| Formula | Symmetry | System | Functional | Remark | Result |
|---|---|---|---|---|---|
| Pt2Mo-type VNi₂ | - | -2% strain applied along the [010] axis | MACE-MPA-0 (machine-learned potential) | - | E(ε) − E(0) 1.540 meV atom⁻¹; axial stress under uniaxial loading (tensile positive) -1.997 GPa |
| ordered InP₀.₅As₀.₅ | Pmn2₁, #31 | sheared by +2.25% between the [010] and [001] axes | PET-OMAD-S (machine-learned potential) | - | E(ε) − E(0) 1.036 meV atom⁻¹; tangential stress 0.537 GPa |
| Ba1 O6 Sr1 Zr2 | Pmm2, #25 | -1% strain applied along the [100] axis | rigid-ion Morse (force field) | doubtful | E(ε) − E(0) 1.712 meV atom⁻¹; axial stress under uniaxial loading (tensile positive) -3.835 GPa |
| Ag2Se | P212121 | -0.75% biaxial strain in the (001) plane | PBEsol | - | E(ε) − E(0) 0.403 meV atom⁻¹; average in-plane stress (σxx + σyy)/2 (tensile > 0) -0.426 GPa |
| iron dibromide | - | 2D sheet, biaxial strain ε∥ = +1% | MACE-MPA-0 (machine-learned potential) | - | E(ε) − E(0) 1.089 meV atom⁻¹; mean in-plane 2D stress (positive = tensile) 0.411 N/m |
| titanium(IV) oxide | P6₂22, #180 | (10-10) in-plane biaxial strain of -1% | GFN1-xTB (tight binding) | - | E(ε) − E(0) 0.864 meV atom⁻¹; average in-plane stress (σxx + σyy)/2 (tensile > 0) -0.817 GPa |
| příbramite (copper antimony diselenide) | - | (010) in-plane biaxial strain of -2% | PET-OMAD-S (machine-learned potential) | - | E(ε) − E(0) 4.058 meV atom⁻¹; average in-plane stress (σxx + σyy)/2 (tensile > 0) -1.349 GPa |
| F8 Fe1 Mg3 | Cmmm, #65 | sheared by +1.8% between the [010] and [100] axes | MACE-MPA-0 (machine-learned potential) | - | E(ε) − E(0) 0.279 meV atom⁻¹; tangential stress 0.420 GPa |
| Hf2 N4 Nb1 Zr1 | Cmmm, #65 | +1.2% strain applied along the [010] axis | MACE-MPA-0 (machine-learned potential) | - | E(ε) − E(0) 2.185 meV atom⁻¹; axial stress under uniaxial loading (tensile positive) 4.936 GPa |
| B7 N8 Sb1 | Cm, #8 | +1.5% strain applied along the [010] axis | GFN1-xTB (tight binding) | - | E(ε) − E(0) 4.865 meV atom⁻¹; axial stress under uniaxial loading (tensile positive) 9.363 GPa |
| C6 Ta5 Zr1 | P2/m, #10 | (001) in-plane biaxial strain of -1% | PET-OMAD-S (machine-learned potential) | - | E(ε) − E(0) 3.145 meV atom⁻¹; average in-plane stress (σxx + σyy)/2 (tensile > 0) -4.497 GPa |
| Co2 Mo2 Ni1 Si4 | P3m1, #156 | (0001) in-plane biaxial strain of +3% | PBEsol | - | E(ε) − E(0) 19.13 meV atom⁻¹; average in-plane stress (σxx + σyy)/2 (tensile > 0) 6.616 GPa |
| orthorhombic manganese monophosphide | - | +1.5% strain applied along the [010] axis | PET-OMat-S (machine-learned potential) | - | E(ε) − E(0) 1.524 meV atom⁻¹; axial stress under uniaxial loading (tensile positive) 2.592 GPa |
| AlN | - | sheet, +1.6% uniaxial strain along a shortest lattice vector | PBE | - | E(ε) − E(0) 3.747 meV atom⁻¹; 2D uniaxial stress σ (positive in tension) 1.766 N/m |
| La5 O9 Y1 | R3, #146 | (0001) biaxial strain, ε∥ = +3.6%, ε⊥ = 0 | SevenNet-0 (machine-learned potential) | - | E(ε) − E(0) 32.02 meV atom⁻¹; average in-plane stress (σxx + σyy)/2 (tensile > 0) 7.388 GPa |
| In3GaN4 | P3m1 | +1.2% biaxial strain in the (10-10) plane | vdW-DF-cx | - | E(ε) − E(0) 2.901 meV atom⁻¹; average in-plane stress (σxx + σyy)/2 (tensile > 0) 2.564 GPa |
| Hf3 O8 Sn1 | Pmm2, #25 | -2% strain applied along the [100] axis | PET-OMAD-S (machine-learned potential) | - | E(ε) − E(0) 2.991 meV atom⁻¹; axial stress under uniaxial loading (tensile positive) -4.440 GPa |
| Hf1 N7 Ti6 | I4/mmm, #139 | (001) in-plane biaxial strain of +1% | PET-OMat-S (machine-learned potential) | - | E(ε) − E(0) 3.581 meV atom⁻¹; average in-plane stress (σxx + σyy)/2 (tensile > 0) 5.616 GPa |
| Ge3 Nb1 Si3 W2 | I4mm, #107 | (100) biaxial strain, ε∥ = +2%, ε⊥ = 0 | PBEsol | doubtful | E(ε) − E(0) 15.30 meV atom⁻¹ |
| hexagonal Gd2O3 | P-3m1 | +1.6% uniaxial strain along [0001] | rigid-ion Morse (force field) | - | E(ε) − E(0) 0.816 meV atom⁻¹; axial stress under uniaxial loading (tensile positive) 1.089 GPa |
| Cu2SnS3 | Cc | -1.6% biaxial strain in the (100) plane | PBE+D3 | - | E(ε) − E(0) 4.535 meV atom⁻¹; average in-plane stress (σxx + σyy)/2 (tensile > 0) -2.273 GPa |
| Ba1 Hf2 O6 Sr1 | Cmmm, #65 | -1.5% strain applied along the [100] axis | MACE-MPA-0 (machine-learned potential) | - | E(ε) − E(0) 2.548 meV atom⁻¹; axial stress under uniaxial loading (tensile positive) -3.835 GPa |
| ordered Zr₀.₅Ti₀.₅Se₂ | I-4m2, #119 | (001) in-plane biaxial strain of +4.5% | PET-OMat-S (machine-learned potential) | - | E(ε) − E(0) 45.60 meV atom⁻¹; average in-plane stress (σxx + σyy)/2 (tensile > 0) 5.843 GPa |
| Ge1 O8 Si2 Sn1 | C2, #5 | (010) in-plane biaxial strain of +2% | r²SCAN | - | E(ε) − E(0) 0.674 meV atom⁻¹; average in-plane stress (σxx + σyy)/2 (tensile > 0) 0.725 GPa |